Calculated properties

Ge₂Si [C2/m, No. 12] was studied in Tersoff (force field), where its lowest optical-branch frequency at the BZ center (negative for an imaginary mode) equals 142.0 cm^-1. CSi₂O₆ [C222, No. 21] (under 2 GPa) was studied in GGA-PBEsol, where its unit-cell parameter a equals 4.862 Å, its lattice constant b equals 8.100 Å, its unit cell dimension c equals 5.236 Å, its theoretical density equals 2.644 g/cm³, its mean distance to the closest neighbouring atom equals 1.476 Å and its mean bond length between the C site and its 4 nearest neighbours equals 1.371 Å. Within r2SCAN+D3(BJ), Ga3AlN4 [R-3m] (+1.5% biaxial strain in the (0001) plane, other dimensions held) is found to have a hole effective mass (harmonic mean over directions) of 0.713 m_e. A sheet of NaTa₂S₄ was studied in revPBE, where its electronic density of states near the Fermi level (within about 0.2 eV) equals 0.349 states/eV per atom.